Calculated properties

* adsorbed SiF2 on the Si termination of C49-TiSi2(021) (indexed with a < c < b): detailed balance with unit sticking on optB88-vdW//rev-vdW-DF2 (remark: the same calculation in rev-vdW-DF2 missed its lab check on binding energies) log10 of the desorption rate constant in s⁻¹ at 200 °C -2.0, log10 of the desorption rate constant in s⁻¹ at 300 °C 1.3, log10 of the desorption rate constant in s⁻¹ at 400 °C 3.5
* polar orthorhombic (Pca21) Hf0.5Zr0.5O2 with La on 12.5% of the cation sites and compensating vacancies on 3.12% of the O sites, (001) film at +2% biaxial strain, one quasi-random Hf14Zr14La4O62 cell, single domain, axis 1 the long one and 3 along the polarization as counted from fluorite: DFT (r2SCAN) (remark: not checked against measurements; the polar phase is strongly distorted) piezoelectric strain coefficient d33,f of a clamped thin film, normal to the film plane -4.93 pm/V
* amorphous SiO2 with 4.1 OH per nm², reaction O-[C3H9Si]* + Hf(NEtMe)4 → O-Hf(NEtMe)3* + [C3H9Si]NEtMe (Hf(NEtMe)4 = tetrakis(ethylmethylamido)hafnium) at a full inhibitor layer of (dimethylamino)trimethylsilane (bound by SiMe3(NMe2) + H* → SiC3H9* + C2H7N; 2.8 per nm²), 1.45 nm² cell, gas at 10 Pa: transition-state theory on HSE06-D3(BJ)//r2SCAN+rVV10 (remark: not checked against measurements; a higher saddle may lie on the way; from a constrained structure, not a true saddle; one patch of a glass that a learned potential made; the slab has a lower form; with estimated vibrations) base-10 logarithm of the per-site net rate in s⁻¹ at 150 °C, assuming no competing reactions -33.7, base-10 logarithm of the per-site net rate in s⁻¹ at 250 °C, assuming no competing reactions -28.8, base-10 logarithm of the per-site net rate in s⁻¹ at 350 °C, assuming no competing reactions -25.4
* Ca + Sc system (two neutral atoms in free space), lowest state found, E(AB) − E(A) − E(B): scalar-relativistic ωB97M-V (remark: not checked against measurements) energy relative to the separated atoms at R = 0.2 Å 8123.5 eV, energy relative to the separated atoms at R = 0.25 Å 5186.6 eV, energy relative to the separated atoms at R = 0.3 Å 3414.8 eV, energy relative to the separated atoms at R = 0.35 Å 2340.5 eV, energy relative to the separated atoms at R = 0.4 Å 1654.1 eV, energy relative to the separated atoms at R = 0.45 Å 1200.8 eV
* transition state in the aqueous oxidation of the Ge-Si bond of Ge(SiH3)(OH)2-SiH3 (a cluster model of SiGe) by Cl2, 3 further explicit waters, etchant at 1 mol/L, one-step oxidation; at this point: Ge-Cl forms, Si-Cl forms, Ge-Si breaks and Cl-Cl breaks: ωB97M-V/SMD//B3LYP-D4 Ge–Si(leaving group) Wiberg bond index 0.69, IAO atomic charge at the Ge centre 0.91 e, IAO charge on the leaving Si 0.39 e, Wiberg bond order (WBO) of the forming germanium–chlorine bond 0.14
* amorphous InGaZnO4 bearing 6.9 OH per nm², with adsorbed N2O, associative (non-dissociative) adsorption at 0.86 nm⁻²: HSE06-D3//r2SCAN+rVV10 (remark: not checked against measurements; one small patch, and a learned potential made the glass; the surface is metastable, as it has a lower form) adsorption energy, defined as E(adsorbate/surface) − E(surface) − E(free adsorbate) -0.37 eV
* HCl/W(110), clean surface, associative (non-dissociative) adsorption at 0.88 nm⁻²: RPBE (remark: the same calculation in r2SCAN+rVV10 missed its lab check; at best metastable, as a reacted form is lower in r2SCAN+rVV10) adsorption energy, defined as E(adsorbate/surface) − E(surface) − E(free adsorbate) -0.04 eV
* monoclinic zirconia, substitutional Nb impurity at the Zr site, ground-state configuration in each charge state: hybrid DFT (HSE06) (remark: not checked against measurements) transition level ε(+/0) measured from the VBM 3.83 eV, pressure coefficient of the energy separation from the VBM up to the (+1/0) level 12 meV/GPa, pressure derivative of the (+1/0) level depth below the conduction-band minimum -15 meV/GPa
* amorphous In2O3, O atom (bonded to 3 In; 3.04 Å from the defect) at an O vacancy holding one H (charge -1; as H on metal; the missing O was bonded to 3 In; nearest metals In at 1.8 Å, In at 1.9 Å, In at 2.2 Å, In at 3.5 Å and In at 3.5 Å): DFT (r2SCAN) (remark: such values missed their lab check; a learned potential made the glass; it may ionize in a larger cell; metals trap two of the electrons, and in HSE06 such forms are almost never as stable as charge +1) ¹⁷O quadrupole coupling C_Q (eQV_zz/h) 5.24 MHz, electric-field-gradient (EFG) asymmetry η 0.17
* amorphous mixed oxide of indium, gallium and zinc in the atomic proportions 4:1:1, O atom (bonded to 2 In and 1 Ga; 2.82 Å from the defect) at interstitial H (charge -1; as H on metal; nearest metals In at 1.9 Å, In at 2.1 Å, In at 2.9 Å, In at 3.0 Å and Zn at 3.4 Å): HSE06 on r2SCAN geometries (remark: such values missed their lab check; a learned potential made the glass; usually not the lowest form at this charge) ¹⁷O quadrupole coupling C_Q (eQV_zz/h) 5.17 MHz
* the reaction CH3* + O* → CH2* + OH* on Cu(111): RPBE//rev-vdW-DF2 (remark: not checked against measurements) surface reaction energy ΔE, each adsorbate in its own cell 0.30 eV
* SiMe4 adsorbed on bare RuAl(110), coverage 1.00 per nm², intact: r2SCAN+rVV10 shortest H-Ru bond length between adsorbate and surface 2.06 Å, largest change in C–H bond distance upon adsorption 0.029 Å
* the reaction CNC(CH3)NC* → CH3CNC* + CN* on Rh(111): harmonic transition-state theory on RPBE//rev-vdW-DF2 decadic logarithm of the forward rate coefficient in s⁻¹ at 200 °C -10.4, decadic logarithm of the forward rate coefficient in s⁻¹ at 300 °C -6.4, decadic logarithm of the forward rate coefficient in s⁻¹ at 400 °C -3.5, base-10 logarithm of the per-site reverse rate constant in s⁻¹ at 300 °C and unit coverages 5.4
* amorphous mixed oxide of indium, gallium and zinc in the atomic proportions 2:2:1, O atom (bonded to 3 In and 1 Ga; 3.23 Å from the defect) at interstitial H (charge -1; as a hydroxyl; nearest metals In at 2.6 Å, In at 2.8 Å, In at 2.9 Å, Ga at 3.0 Å and In at 3.1 Å): LAK on r2SCAN geometries (remark: such values missed their lab check; a learned potential made the glass; the structure isn't a minimum in HSE06; metals trap two of the electrons, and in HSE06 such forms are almost never as stable as charge +1; includes a lasting rearrangement of the glass) ¹⁷O quadrupole coupling C_Q (eQV_zz/h) 3.10 MHz
* Ca + Ir system (two neutral atoms in free space), lowest-energy electronic state found: scalar-relativistic r2SCAN splitting between the two lowest-energy electron configurations found (R = 1.8 Å) 0.92 eV, splitting between the two lowest-energy electron configurations found (R = 2 Å) 0.33 eV
* cubic nickel monoaluminide (NiAl) [Pm-3m], Mn in solid solution, chemical potentials bounded by the elemental phases or spontaneous vacancy formation, competing compounds not considered: RPBE on r2SCAN geometries (remark: the same calculation in r2SCAN missed its lab check; this route is in doubt) equilibrium activation energy for diffusion by the Ni vacancy mechanism, relative to its most stable site (Ni-rich limit) 4.90 eV, equilibrium activation energy for diffusion by the Ni vacancy mechanism, relative to its most stable site (Al-rich limit) 2.39 eV